crystal	space group	case	theory	remark	mean atomic volume [Å³ per atom]
Pb1 S1 Se2 Te1 Zn3	Cm, No. 8	-	PBEsol	-	25
Cs1 Ga1 In1 O4 Rb1	I-4, No. 82	-	r2SCAN	-	19
Cu6 Ta1 Ti2	P6/mmm, No. 191	-	r2SCAN	-	13
Ca2N2F	C2/c	-1% biaxial strain in the (001) plane	HSE06	-	15
Cd2 S1 Se1	P-4m2, No. 115	superlattice, 4/4 stacking	AM05	-	27
C1 Hg1 P2	P2₁/c, No. 14	-	r²SCAN+rVV10	-	23
As1 Ga1 In3 P3	Pm, No. 6	under 2 GPa	PET-MAD-S 1.6 (machine-learned potential)	-	24
As1 S1 Sn2	R-3m, No. 166	-	LDA	-	23
Al5 Ca1 Rh1	P4/mmm, No. 123	-	SevenNet-l3i5 (machine-learned potential)	-	19
Al3 Co2 Cu1	C2/m, No. 12	-	r2SCAN	doubtful	12
pseudobrookite-type Al₂TiO₅	-	-2.4% [010] uniaxial strain	PBEsol	-	10
Al1 As2 B4 P3	R3m, No. 160	under 6 GPa	GFN1-xTB (tight binding)	-	14
Ni5 Re1	P-62m, No. 189	-	HSE06	-	11
BAl3PSb3	R3m	-	r²SCAN+SOC	-	25
NbS2	R-3m	at 1 GPa	r²SCAN+D3(BJ)	-	19
Cu1 Ga1 Hg2 S2 Te2	P1, No. 1	-	LDA	-	25
AlB4N3P2	Imm2	-	r2SCAN	-	9
PbSnSTe	P21/m	-	vdW-DF-cx	-	28
Ca2 O8 Pb3	C2/m, No. 12	under 10 GPa	PBEsol	-	14
defect chalcopyrite HgAl₂Te₄	-	-	PBEsol	-	32
Fe1 Ir3	P2/m, No. 10	-	r2SCAN	-	14
Mo1 Si4 Ti1 V2	Pmm2, No. 25	-	AM05	-	14
Ir1 Pt3	P4/mmm, No. 123	-	r2SCAN	-	15
Ra1 Se2	C2/c, No. 15	-	AM05	-	35